First-principles data

ScGa₃C₃ (space group P6₃/mmc), neutral H in an interstitial position (Hᵢ), 56-atom supercell, elemental reference states; PET-MAD-S 1.6+D3(BJ) (machine-learned potential); formation energy: 0.4 eV
WMo3Te8 (space group P-6m2), neutral W-on-Mo antisite (site 2 of 2), 36-atom cell, from the pure elements; r²SCAN (remark: doubtful: it includes the strain energy of another functional's geometry); formation energy: 0.6 eV